DFT results

1. tetragonal ordered MoGe<sub>0.5</sub>Si<sub>1.5</sub> (P4mm, no. 99): DFT-LDA electronic DOS in a window of about ±0.4 eV centered on the Fermi energy 0.154 states/eV per atom
2. CrFe2GaC (P4/mmm): DFT (PBEsol) electronic DOS in a window of about ±0.4 eV centered on the Fermi energy 0.879 states/eV per atom, spin polarization P close to the Fermi level -12.29 %, maximum spin magnetic moment on a single atom 1.046 μ_B
3. monoclinic Sc<sub>4</sub>Sb<sub>2</sub>AsTe (P2/m, no. 10): DFT (PBEsol) electronic DOS in a window of about ±0.4 eV centered on the Fermi energy 0.346 states/eV per atom
4. cubic Nb<sub>4</sub>SrLi<sub>3</sub>O<sub>12</sub> (Im-3, no. 204), neutral Sr antisite on the Li site, 40-atom supercell: r2SCAN+rVV10 electronic DOS in a window of about ±0.4 eV centered on the Fermi energy 0.178 states/eV per atom